First-principles data

The reaction Ga(C2H5)3(g) → Ga(C2H5)2* + C2H5* (dissociative adsorption; Ga(C2H5)2 goes to the N atom and C2H5 to the In atom) at two bonded surface atoms (bare In and bare N) on InN(11-20) surface without adsorbates (1.40 nm² cell) was studied in r2SCAN+rVV10, where its length of the new Ga-N bond in the product equals 1.88 Å and its length of the new C-In bond in the product equals 2.18 Å.